First-principles data

crystal & space group & measured & method & heat of formation [eV atom⁻¹] \\
\hline
Sb$_{2}$SeI & P-3m1, no. 164 & - & rev-vdW-DF2 & -0.2 \\
NaSn$_{5}$ & P-42$_{1}$m, no. 113 & - & r²SCAN & -0.1 \\
Li$_{2}$Sn$_{2}$O$_{5}$ & C2/m, no. 12 & - & r²SCAN & -1.9 \\
MgV$_{2}$O$_{5}$(SO$_{4}$) & P4/nmm, no. 129 & - & r²SCAN & -2.2 \\
LiAgB$_{2}$ & R3m, no. 160 & - & GGA-PBEsol & 0.1 \\
sodium digermanate & P4/nmm, no. 129 & - & r²SCAN & -1.9 \\
Hf2Ru3Si & P63/mmc & - & GGA-PBE & -0.6 \\
nickel diphosphide & Pnnm, no. 58 & NiP2 (C2/c): formation enthalpy -40 kcal/mol (298 K) & r²SCAN & -0.4 \\
Li$_{3}$AgAl$_{4}$Te$_{8}$ & P-4, no. 81 & - & r²SCAN & -0.8 \\
Ti$_{3}$As & Pm-3n, no. 223 & - & r²SCAN & -0.5 \\
SrLaBS$_{4}$ & P2$_{1}$/m, no. 11 & - & r²SCAN & -1.8 \\
Pb$_{2}$HgO$_{3}$ & C2/c, no. 15 & - & r2SCAN+rVV10 & -1.0 \\
Rb$_{2}$CrCl$_{6}$ & I4/mmm, no. 139 & - & r2SCAN+rVV10 & -1.8 \\
TaOIBr & C2/m & - & r2SCAN+rVV10 & -1.6 \\
NaTaOCl4 & C2 & - & r2SCAN+rVV10 & -2.1 \\
KPbLaF6 & P-6 & - & r2SCAN+rVV10 & -3.6 \\